Simulation summary

r²SCAN gives AlVO4 (space group Cmcm) a volume per atom of 10.8 Å³ per atom. r²SCAN gives the (301) surface of CaNi4Ga2 (space group P42/mnm) (no spin) a surface energy of 1.49 J m-2.